Calculated properties

Q: What does r2SCAN meta-GGA give for CuLaCaSi3 in No. 69?
A: The average volume per atom is 21 Å3/atom.

Task: estimate the r2SCANh result for Be16Si16As31P in No. 5.
Answer: ΔH_f -0.3 eV atom⁻¹

Q: What does HSE06 hybrid DFT give for CdZnTe2 in P-4m2?
A: The computed E_gap is 1.8 eV.

Q: What does r2SCAN meta-GGA give for NiScP in No. 62?
A: The ΔH_f is -1.3 eV atom⁻¹.

Task: estimate the r2SCAN meta-GGA result for the (110) surface of LiCuGa2Se4 in I-4.
Answer: γ_surf 0.4 J/m^2

Q: What does r2SCAN meta-GGA give for the (100) surface of Li2BrCl in P4/mmm?
A: The γ_surf is 0.2 J/m^2.

Q: What does the study of adsorption in HSE06 (starting from r2SCAN's structures) give for CuNb2Si2(121) in No. 71?
A: The E_ads(O) from HSE06 is -0.866 eV.

Task: estimate the r2SCAN+rVV10 result for MoHfSi in No. 62.
Answer: average volume per atom 16 Å3/atom